First-principles data

gaseous Ir(iPr-amd)(C2H4)⁺, doublet, cation of: (N,N'-diisopropylacetamidinato)(ethylene)iridium / ωB97X-D3(BJ) / shortest center-to-ligand Ir-N distance 1.888 angstrom / center-to-ligand d$_{max}$(Ir–N) 2.064 angstrom / shortest center-to-ligand Ir-C distance 2.119 angstrom / center-to-ligand d$_{max}$(Ir–C) 2.132 angstrom / smallest C2H4-Ir-N angle 114 degrees / largest C2H4-Ir-N angle 178 degrees